[r2SCAN+U+rVV10] MnGa2Br2Cl6 (C2/m, no. 12): minimum gallium–chlorine bond distance d_min = 2.21 angstrom, minimum gallium–bromine bond distance d_min = 2.27 angstrom, minimum manganese–chlorine bond distance d_min = 2.55 angstrom
[r2SCAN] La2RhPt (Amm2, no. 38): worst-axis ρ0λ = 20.3 ×10⁻¹⁶ Ω m²
[r2SCAN] CsReO2Cl4 (P21/c): second-order elastic constant C46 = -0.4 GPa
[r2SCAN] TaNb4C4 (I4/m): Ta 5d projected DOS at the Fermi level (states/eV per Ta atom) = 0.60, Nb 4d projected DOS at the Fermi level (states/eV per Nb atom) = 0.46, C 2p projected DOS at the Fermi level (states/eV per C atom) = 0.13